atomic Cl adsorbed on α-cristobalite SiO2(101) with 4.9 Cl per nm², θ = 0.61 nm⁻²; ωB97M-V//r2SCAN+rVV10 (remark: not checked against measurements); adsorption energy E_ads (negative = exothermic): -0.19 eV; adsorption energy referenced to half a gas-phase Cl2 molecule: 1.06 eV